Computed values

Crystal & Symmetry & Case & Theory & Remark & Result \\
\hline
Y2ZrO5 & C2/c & neutral Y vacancy, 32-atom cell, from the pure elements & optPBE-vdW & doubtful: it includes the strain energy of another functional's geometry & formation energy 13.21 eV \\
ordered Hf0.2Ti0.8C (110) & I4/mmm, no. 139 & 4.4 Å film & PET-MAD-S 1.6 (machine-learned potential) & - & surface energy 1.96 J/m² \\
CoPt2Cu2 (10-11) & R-3m, no. 166 & 4.6 Å film & DFT-r2SCAN & - & work function 5.07 eV \\
MgAs2 & - & thin (001)-oriented layer, about 8 Å thick, with P for the outermost As & DFT (LDA) & - & electron affinity 3.88 eV \\
Ga3Al5As7Sb & Cm & neutral Al-on-As antisite (site 6 of 7), 32-atom cell, from the pure elements & DFT-PBEsol & - & formation energy 3.50 eV \\
MnFeCo2Ni4 & P4/mmm & Al substituting for Co (next to 4 Mn and 8 Ni), 1 in 8 & DFT-r2SCAN & - & substitution energy -1.30 eV \\
W2TiVO8 & Imm2, no. 44 & - & r2SCAN+D3(BJ) & - & density of states within about 0.4 eV of the Fermi level 0.474 states/eV per atom \\
Ga4AlN2As3 (11-20) & R3m, no. 160 & 7.3 Å film & HISS & - & computed band gap 2.16 eV \\
Y4ZnAl3 & P4/mmm & (110) surface, 10.0 Å film & HSEsol & doubtful: it includes the strain energy of another functional's geometry & surface energy 1.24 J/m² \\
PbTe3 & P4/nmm, no. 129 & selenium dopant on a tellurium site (next to 6 Te), 1 in 24 & DFT-HSE06 & - & density of states within about 0.4 eV of the Fermi level 0.358 states/eV per atom \\
H2Cd2O3 & - & neutral oxygen vacancy (6-fold site) in a sheet, 28-atom cell & DFT-HSE06 & - & electron affinity 1.26 eV \\
ordered Fr2KI0.5Cl2.5 & P-3m1, no. 164 & - & DFT-HSE06 & - & volume 43.5 Å³ per atom \\
CdZn4S2Te3 & Cm & (010) surface, 4.2 Å film & HISS & - & electron affinity 2.81 eV \\
LaZnPO (101) & P4/nmm, no. 129 & 7.3 Å film & PET-OMAD-S (machine-learned potential) & - & surface energy 0.61 J/m² \\
Au2AgZn4 (0001) & R-3m, no. 166 & 13.8 Å film & GAM & - & surface energy 0.54 J/m² \\
rock salt BaO & - & cesium dopant on a barium site, 1 in 27 & DFT-PBEsol & doubtful & net spin moment of the cell 0.249 μB; largest spin moment on one atom 0.054 μB \\
TiNb5Mo4Co2 & I4mm, no. 107 & - & DFT-r2SCAN & - & density of states within about 0.4 eV of the Fermi level 0.828 states/eV per atom; energy of mixing from Ti3Mo2Co and Nb3Mo2Co in the P4/mmm structure -13.91 meV/atom \\
Ca2IrRhGa & C2 & - & HSE12s & - & computed band gap 0.00 eV \\
Mg2YPd4Al (11-20) & R-3m, no. 166 & 11.3 Å film & vdW-DF2 & - & work function 4.18 eV \\
Pt2Cu & P63/mmc, no. 194 & - & DFT-r2SCAN & - & density of states within about 0.2 eV of the Fermi level 0.848 states/eV per atom \\
MgHf2Pd9 & P4/mmm, no. 123 & neutral palladium on the hafnium site, 24-atom cell, from the pure elements & DFT-r2SCAN & - & formation energy 3.85 eV \\
ScHfP2 & I41/amd & Y substituting for Hf, 1 in 8 & PET-OMat-S (machine-learned potential) & - & substitution energy -0.64 eV \\
SrCl4 (100) & P-1, no. 2 & 5.1 Å film & TASK & - & electron affinity 4.85 eV \\
TaVFe & P4/nbm, no. 125 & - & DFT (LDA) & doubtful: it includes the strain energy of another functional's geometry & formation energy -0.09 eV per atom \\
aluminate sodalite Cd4Al6O12S & - & neutral aluminum vacancy, 46-atom cell & DFT-HSE06 & - & computed widest gap near the Fermi level 1.500 eV; computed gap between filled and empty levels 1.309 eV; net spin moment of the cell 3 μB; largest spin moment on one atom 0.621 μB \\
In3N2P & R3, no. 146 & - & DFT-PBEsol & - & computed gap between filled and empty levels 0.000 eV \\
Bi3PS3 & P21/m, no. 11 & - & DFT-PBEsol & doubtful: the gap is so narrow that the bands may be inverted & electron effective mass 0.09 electron masses \\
ScAgHfS4 & Imma, no. 74 & - & DFT (LDA) & - & computed band gap 0.47 eV \\
fcc Ni & - & neutral nickel interstitial, 27-atom cell, from the pure elements & EAM (force field) & - & formation energy 4.74 eV \\
Sr2Bi2O7 & Imma, no. 74 & - & revPBE0+SOC & - & computed widest gap near the Fermi level 2.548 eV; computed gap between filled and empty levels 2.548 eV \\
CsUCuS3 & Cmcm, no. 63 & - & SOGGA & - & density of states within about 0.4 eV of the Fermi level 0.946 states/eV per atom; spin polarisation near the Fermi level 96.06 %; largest spin moment on one atom 1.944 μB \\
ordered Sr0.75Ca0.25HfSb2 & R-3m, no. 166 & - & DFT (LDA) & doubtful: it includes the strain energy of another functional's geometry & formation energy -0.79 eV per atom \\